## orthorhombic TiNbMoCo (space group Imm2, No. 44)
r²SCAN results
average volume per atom: 15 A^3/atom

## HfZrAl (space group P63/mmc)
r²SCAN results
average volume per atom: 20 A^3/atom

## orthorhombic BaNi<sub>3</sub>O<sub>4</sub> (space group Cmmm, No. 65)
PET-OMat-S (machine-learned potential) results
remark: not the ground state
average volume per atom: 15 A^3/atom

## L12 Ni<sub>3</sub>Al, +2% biaxial strain in the (001) plane
GGA-PBEsol results
calculated E<sub>gap</sub>: 0.0 eV
expt.: unstrained Ni3Al (Cu3Au type, Pm-3m): band gap 0 eV (a metal, no gap)

## Pb2HfZrF12 (space group C222)
r²SCAN results
average volume per atom: 14 A^3/atom

## MgBeZn4S6 (space group Cm), +2% uniaxial strain along [100], other dimensions held
HSE results
m<sub>e</sub>*: 0.24 mₑ

## monoclinic Ta<sub>8</sub>Nb<sub>3</sub> (space group C2/m, No. 12)
SevenNet-l3i5 (machine-learned potential) results
enthalpy of formation: 0.0 eV per atom

## tetragonal Pb<sub>4</sub>Rh<sub>2</sub>Au<sub>2</sub>CN (space group I4/mmm, No. 139)
HSE results
calculated E<sub>gap</sub>: 0.0 eV